Calculated properties

r2SCAN run on Sr2Zn4InSi3 (P-4m2) finished: free-carrier plasma energy without interband screening = 4.39 eV, lowest principal unscreened plasma frequency = 1.32 eV, lowest-energy plasmon = 13.03 eV, opaque-surface solar absorptance α_sol = 46 %, visible light transmittance of a 10 nm film = 22 %, energy width ΔE of the hyperbolic window = 0.69 eV
r2SCAN run on AuSr2Ba2 (P4/mmm, tetragonal) finished: free-carrier plasma energy without interband screening = 2.40 eV, lowest-energy plasmon = 3.95 eV, width of the transparent region above the plasmon frequency = 0.09 eV, plasmonic figure of merit −ε′/ε″ at 633 nm = 0.80, opaque-surface solar absorptance α_sol = 40 %, visible light transmittance of a 10 nm film = 53 %